SiH4(ads) → SiH3(ads) + H(ads) on Mo(321) at a Si precoverage of 5.4 nm⁻², 1.11 nm² cell | harmonic transition-state theory on rev-vdW-DF2 (remark: this method missed its lab check on clean surfaces' barriers; an adsorbed state may be short-lived) | log10 of the site-normalized backward rate constant in s⁻¹ at unit coverages, 300 °C 4.8
α-quartz SiO2 in P3221, S on O's site next to interstitial F, in its lowest form at each charge | HSE06 (remark: the supercell may bias an open shell's anisotropy; not checked against measurements) | (0/-1) charge transition level above the VBM at -1.5% hydrostatic volume change 3.706 eV | (0/-1) charge transition level above the VBM at +1.5% hydrostatic volume change 3.692 eV | defect level E(0/-1) − Ev, (001) biaxial strain of -2% 3.678 eV | CTL (0/-1) from the valence band edge at -1% strain, [100] uniaxial loading, most favourable orientation 3.703 eV | CTL (0/-1) from the valence band edge at +1% strain, [100] uniaxial loading, most favourable orientation 3.685 eV
amorphous In-Ga-Zn oxide (In:Ga:Zn = 4:1:1), Ga atom (bonded to 4 O; 2.94 Å from the defect) at an O vacancy holding one H (charge -1; as H on metal; the missing O was bonded to 2 In, 1 Ga and 1 Zn; nearest metals Zn at 2.0 Å, In at 2.2 Å, In at 2.3 Å, Ga at 2.5 Å and Ga at 3.3 Å) | HSE06 on r2SCAN geometries (remark: such values missed their lab check; a learned potential made the glass; it may ionize in a larger cell; metals trap two of the electrons, and in HSE06 such forms are almost never as stable as charge +1) | ⁷¹Ga QCC (C_Q) 15.0 MHz
clean Ag(111), band of the umbrella of CH3 bonded to N (mixed with the antisymmetric deformation of CH3 bonded to Si; 2 modes per cell) at the reacting site after the step SiMe3(NMe2) → SiMe3* + NMe2*, 1.2 nm² cell | rev-vdW-DF2 (remark: such values missed their lab check in r2SCAN+rVV10; the product may have lower forms) | intensity-weighted ⟨ν̃_harm⟩ 1390 cm⁻¹
cubic boron nitride in F-43m, #216, recoil event initiated on the nitrogen sublattice, bonded to 4 B, 184-atom cell at 0 K, kicked along [-0.08 -1 -0.75], 33° from pointing at a bonded neighbour, on a line that passes 0.4 Å from the N atom 2.5 Å ahead, one trajectory after a recoil of 32.6 eV | r2SCAN molecular dynamics | excess potential energy over the defect-free crystal at t = 2.66 fs 6.48 eV | excess potential energy over the defect-free crystal at t = 3.75 fs 11.31 eV | excess potential energy over the defect-free crystal at t = 5.54 fs 13.73 eV | excess potential energy over the defect-free crystal at t = 7.7 fs 15.27 eV | excess potential energy over the defect-free crystal at t = 12.05 fs 22.13 eV | excess potential energy over the defect-free crystal at t = 18.26 fs 23.97 eV
alpha-aluminum oxide in R-3c, #167, fluorine-for-oxygen substitution (FO), net spin 0 μB at charge +1 and 1 μB at charge 0 | DD-r2SCAN (remark: one charge is never the lowest (negative U); from an extrapolated curve; such values missed their lab check) | reorganisation energy λ for q = 0, starting at the q = +1 equilibrium geometry 2.50 eV | Huang-Rhys parameter for charge state 0, from the relaxed geometry of charge state +1 44
(111)-oriented diamond with hydrogen termination (one H per topmost C), band of the antisymmetric Hf-N stretch of N bonded to two C and Hf (mixed with the torsion of CH3 bonded to N; skeletal bend at N bonded to two C and Hf; 2 modes per cell) at the reacting site after the step C-H* + Hf(NMe2)4 → C-Hf(NMe2)3* + HNMe2, 0.9 nm² cell | r2SCAN+rVV10 (remark: not checked against measurements; the product may have lower forms; less sure, as it couples to atoms that were held) | infrared intensity per cell for polarization perpendicular to the surface 1.5 km/mol
a-SiOₓ (x = 1.5, Si44O66 model), one Ar atom, at one cell's lowest site, centred 3.36 Å from the nearest atom of the undisturbed glass, closest contact Ar to O 3.38 Å, at rest | r2SCAN+rVV10 (remark: the glass is a bond-switching model) | harmonic wavenumber ν̃ of the highest-frequency guest mode in a rigid glass matrix 60 cm⁻¹ | 2nd highest harmonic eigenfrequency of the guest with the glass immobilised 40 cm⁻¹ | 3rd highest harmonic frequency from the guest-only partial Hessian 30 cm⁻¹
atomic H adsorbed on Si-terminated CoSi2(111) precovered with 3.4 acac per nm², 1.49 nm² cell, acac: acetylacetonate | rev-vdW-DF2 (remark: this method missed its lab check on clean surfaces; the surface itself rearranges; the layer rearranges into a lower form than its reference) | ΔEf (vs. H2(g)) -0.24 eV
2H-tungsten disulfide in P6_3/mmc, #194, nitrogen-vacancy pair (NS–VS), 2H polytype, at the measured lattice, charge -1, C1 symmetry, local vibrational mode: the highest of 4, mainly a stretch of W-N | RPBE | harmonic frequency 597 cm⁻¹
reaction Si2H6* → 2 SiH3* on Si-terminated IrSi(011) (axes b < a < c) precovered with 7.6 Si per nm², 1.57 nm² cell | harmonic transition-state theory on rev-vdW-DF2 (remark: this method missed its lab check on clean surfaces' barriers) | log10 k_fwd (s⁻¹) at 200 °C 4.3 | log10 k_fwd (s⁻¹) at 300 °C 5.6 | log10 k_fwd (s⁻¹) at 400 °C 6.5 | log10 of the site-normalized backward rate constant in s⁻¹ at unit coverages, 300 °C -2.8 | log10 of the reactive sticking probability at 300 °C -6.1
monoclinic hafnia, titanium-oxygen pair (Ti_Hf–O_i), charge +1, spin 1/2, about C1 symmetry, nucleus: O with 2 Hf at 2.05 to 2.07 Å and 1 Ti at 2.08 Å, 3.19 Å from the atom with the most spin | DD-PBE0 on HSE06 geometries | ¹⁷O Fermi contact term -3.75 MHz | axial component of the ¹⁷O hyperfine tensor, (A∥ − A_iso)/2 -2.59 MHz | site spin magnetisation (Voronoi-cell integration) 0.014 electrons
amorphous In-Ga oxide (In:Ga = 3:1), H atom (of a hydroxyl; nearest O at 1.017 and 1.50 Å; its O has In at 2.20 Å (which has 5 O), In at 2.24 Å (6 O), In at 2.27 Å (6 O)) at an O vacancy holding two H (charge +2; as one H on metal and a hydroxyl; the missing O was bonded to 4 In; nearest metals In at 2.2 Å, In at 2.2 Å, In at 2.2 Å, In at 2.7 Å and In at 3.8 Å) | r2SCAN (remark: such values missed their lab check, which had only other elements; a learned potential made the glass) | ²H QCC (C_Q) 0.153 MHz | quadrupolar asymmetry 0.13
reaction Rh(MeCp)(chd)* → Rh(cyclo[C(CH2)CHCHCHCH])(chd)* + H* on Rh(211) precovered with 7.3 CO per nm², 1.78 nm² cell, chd: 1,3-cyclohexadiene | harmonic transition-state theory on rev-vdW-DF2 (remark: this method missed its lab check on clean surfaces' barriers; the barrier may be too high, as the path starts above the reactants' lowest state; may be too fast, as any rise to the separated fragments isn't counted) | log10 k_fwd (s⁻¹) at 200 °C 9.7 | log10 k_fwd (s⁻¹) at 300 °C 10.1 | log10 k_fwd (s⁻¹) at 400 °C 10.4 | log10 of the reactive sticking coefficient at 300 °C, neglecting site blocking by the layer 0.0
elementary step CH2C(O)CCHC* + * → CHC(O)CCHC* + H* on Ir(100) | optB88-vdW//rev-vdW-DF2 (remark: not checked against measurements) | reaction energy at infinite separation of the adsorbed species -0.37 eV
regular As-As bond with an added S atom near the Al2O3/As-terminated In0.5Ga0.5As(001) interface, 1.2 Å into the In0.5Ga0.5As from interface 1, the upper As-terminated (001) face of In0.5Ga0.5As against Al2O3 | HISS (remark: one site in one model; one charge is only metastable; the passivant doesn't stay bonded at the defect; includes a wider rearrangement of the stack; the same calculation in HSE06 missed its lab check) | thermodynamic charge-state transition energy (+2/+1) from the valence band top of In0.5Ga0.5As -0.29 eV | thermodynamic charge-state transition energy (0/-1) from the valence band top of In0.5Ga0.5As 1.13 eV | thermodynamic charge-state transition energy (0/-2) from the valence band top of In0.5Ga0.5As 0.97 eV
amorphous oxide with a metal composition of In:Ga:Zn = 2:3:1, Ga atom (bonded to 4 O; 3.31 Å from the defect) at an O vacancy (charge +2; the missing O was bonded to 2 In, 1 Ga and 1 Zn; nearest metals In at 2.1 Å, Ga at 2.2 Å, In at 2.3 Å, Zn at 2.6 Å and In at 3.2 Å) | r2SCAN (remark: not checked against measurements; a learned potential made the glass; without the cell's charged background, about 0.2 eV higher per unit of positive charge; with the core hole its sign may differ) | initial-state gallium 1s core-electron binding energy minus its mean value in the film without defects 0.26 eV | initial-state contribution to the Ga 1s binding energy shift, referenced to the same atom with no defect present 0.01 eV
interstitial O in amorphous In2O3, at a site where it rests at charge 0 as a peroxide ion, with O bonded to In at 2.12 Å, In at 2.20 Å, and O bonded to In at 2.17 Å, In at 2.21 Å, Fermi level at the conduction band minimum, against ½O2 | HSE06 (relaxed in HSE06) (remark: a learned potential made the glass; not checked against measurements, and a related check on crystals missed; one site in one model; includes a lasting rearrangement of the glass) | formation energy at charge -1 0.60 eV | formation energy at charge -2 -0.48 eV
hexagonal lanthana, hafnium-vacancy pair (HfLa–VO), charge -3, spin 1, on the O site with 4 La at a mean 2.39 Å, about Cs symmetry, nucleus: Hf with 3 O at 2.04 Å, part of the defect, 3.44 Å from the atom with the most spin | PBEsol on HSE06 geometries (remark: the ground state is unsure) | site spin magnetisation (Voronoi-cell integration) 0.129 electrons
Si-O bond breaking by H3PO4(aq) plus H3O⁺(aq) in SiO2 modeled as a Si(OH)3-OSi(OH)3 cluster, 3 further explicit waters, etchant at 1 mol/L, its parts already together, associative path | ωB97M-V/SMD//B3LYP-D4 (remark: this method missed its lab check) | ΔG‡(25 °C, largest rise from reactants or any earlier minimum) 73.3 kJ/mol | log10 k (Eyring, per bond, k in s⁻¹, 25 °C, 1 M preassociated etchant) -0.1
amorphous Hf2Si2O5N2, reaction Si-O + H2 → Si-H + H-O of one molecule with one Si-O bond, at one 1.63 Å bond picked as typical, with the attacked Si bonded to 1 O and 3 N, and the leaving O to 2 Si at an angle of 132° to the bond | r2SCAN+rVV10 (remark: barely checked against measurements; a learned potential made the glass; probably about 0.2 eV too low, to judge by coupled cluster on molecules; the search is unsure in glasses with a metal; the highest of 2 saddles; the attacked bond doesn't fully break; a higher saddle may lie on the way; the search may have missed a lower form) | ETS (vs. free gas + empty glass) 2.32 eV | Ea (from the molecule's lowest state next to the bond) 2.55 eV
monoclinic gallium(III) oxide, aluminum-magnesium pair (AlGa–MgGa), charge 0, spin 1/2, on the Ga site with 6 O at a mean 2.00 Å and the Ga site with 6 O at a mean 2.00 Å, about C1 symmetry, nucleus: Mg with 6 O at 1.97 to 2.17 Å, part of the defect, 2.17 Å from the atom with the most spin | HSE06 (remark: the isotropic part lacks core polarization) | isotropic hyperfine constant a(²⁵Mg) 1.80 MHz | anisotropic ²⁵Mg hyperfine coupling constant b (A∥ = a + 2b) -0.26 MHz
a-In-Zn-O (cation ratio In:Zn = 1:1), O atom (bonded to 2 In and 1 Zn; to 2 In and 2 Zn without the defect; 3.47 Å from the defect) at an O vacancy with one H 2.0 Å away (charge -1; as H on metal; the missing O was bonded to 1 In and 3 Zn; the metals nearest to the vacant site are In at 1.6 Å, Zn at 1.9 Å, Zn at 2.1 Å, Zn at 2.6 Å and Zn at 3.3 Å) | LAK on r2SCAN geometries (remark: such values missed their lab check; a learned potential made the glass; it may ionize in a larger cell; metals trap two of the electrons, and in HSE06 such forms are almost never as stable as charge +1) | ¹⁷O C_Q 4.15 MHz
zinc-blende ZnSe in F-43m, vacancy of Se next to a vacancy of Zn, charge -2, atom: Zn with 4 Se at 2.38 to 2.49 Å, 3.9 Å from the defect | r2SCAN ΔSCF (remark: such values missed their lab check, which had only other elements) | Zn 2p binding energy shift with respect to the pristine bulk -0.81 eV | initial-state contribution to the Zn 2p core-level shift relative to the perfect crystal -0.80 eV | core-hole screening component of the zinc 2p XPS chemical shift vs. the defect-free crystal -0.01 eV